First-principles data

Q: What does r2SCAN give for a Hf2Ni contact to InGaP2(001)?
A: The interface energy is -0.51 J m-2.

Q: What does r²SCAN with HSE06 band edges give for a Zr6FeAl2 contact to SiGe(110) (remark: this method failed its lab check)?
A: The electron injection barrier is 0.58 eV and the hole injection barrier is 0.46 eV.

Q: What does r²SCAN+rVV10 give for an orthorhombic SrZrO3(010)/face-centered cubic Rh(100) stack (remark: an idealized interface; this method failed its lab check)?
A: The clamped-ion interfacial 1/C is -1.9 m²/F and the clamped-ion equivalent oxide thickness change ΔEOT is -0.7 angstrom.

Q: What does r²SCAN+rVV10 with HSE06 band edges give for F-43m ZnS(100) on F-43m GaP(100), fit 2?
A: The valence band offset ΔEv (positive if lower in GaP) is -0.69 eV.
As measured, the interface of ZnS with GaP has a valence band offset of 0.83 eV (GaP's edge is the higher).

Q: What does r²SCAN+rVV10 give for a hexagonal MoP(10-11)/zinc-blende BN(110) stack?
A: The shortest film–substrate distance is 1.85 angstrom and the dipole potential step across the interface is -1.25 eV.

Q: What does r²SCAN+rVV10 with HSE06 band edges give for a cubic TaN(100)/stannite-type Cu2CdGeTe4(001) Schottky contact (remark: this method failed a lab check: a barrier's change between two metals on one substrate)?
A: The electron injection barrier is 0.13 eV and the hole injection barrier is 0.40 eV.

Q: What does r²SCAN+rVV10 give for a tetragonal Ti5Te4(110)/trigonal CaCd2Sb2(10-11) stack (remark: this method failed a lab check: work of separation)?
A: The work of separation per unit area is 0.51 J m-2.

Task: estimate the r²SCAN+rVV10 with HSE06 band edges result for pyrochlore Gd2Ti2O7(100) on orthorhombic Ag2BaSnS4(001) (remark: 4f levels left out).
Answer: valence band offset ΔEv (positive if lower in Ag2BaSnS4) -2.33 eV and conduction band offset ΔEc (positive if lower in Ag2BaSnS4) 0.84 eV

Q: What does r²SCAN+rVV10 give for a monoclinic Ta2O5(100)/cubic Ir(111) stack (remark: an idealized interface; this method failed its lab check)?
A: The clamped-ion interfacial 1/C is -0.9 m²/F and the clamped-ion equivalent oxide thickness change ΔEOT is -0.3 angstrom.

Q: What does r²SCAN with HSE06 band edges give for a Fe2B contact to 6H-SiC(0001) (remark: this method failed its lab check)?
A: The electron injection barrier is 0.86 eV and the hole injection barrier is 2.05 eV.

Task: estimate the r2SCAN result for Ga_(Ge,Si) at the NiSi0.5Ge0.5(10-1)/Si0.5Ge0.5(111) interface (0.94×10¹⁴ per cm²) (remark: an idealized interface; this method failed its lab check).
Answer: bulk-to-interface segregation energy ΔE_seg (Si0.5Ge0.5 bulk reference) -0.85 eV, bulk-to-interface segregation energy ΔE_seg (NiSi0.5Ge0.5 bulk reference) -0.22 eV and ΔSBH for electrons (doped − undoped) 0.06 eV

Task: estimate the a dielectric-dependent hybrid with spin–orbit coupling result for the Sr0.5Ca0.5SnO3/K0.5Ag0.5Ta0.5Nb0.5O3 heterojunction, strained to KTaO3 (001).
Answer: valence band offset ΔEv (positive if lower in K0.5Ag0.5Ta0.5Nb0.5O3) -0.957 eV, calculated bandgap of Sr0.5Ca0.5SnO3 4.670 eV and calculated bandgap of K0.5Ag0.5Ta0.5Nb0.5O3 3.101 eV